Simulation summary

Q: What does r²SCAN give for SrCaPd [Pnma]?
A: The total magnetic moment per atom is 0.0 μ_B/atom.

Q: What does r²SCAN give for a (010)-oriented BeGaSiN3 surface [Cc]?
A: The surface energy is 2.1 J m-2.

Q: What does r2SCAN+rVV10 give for Ta4S [P4/nmm]?
A: The volume is 17 Å³/atom.

Experiment gives FeTaO4 (P42/mnm) an ordered moment of 2.96 μB (for Fe, 77 K).
Task: estimate the HSE result for FeTaO4 [I41md].
Answer: maximum local moment m_max 4.05 Bohr magnetons, magnetization 0.00 T and energy of the lowest non-ferromagnetic order relative to the ferromagnetic state -83 meV per magnetic atom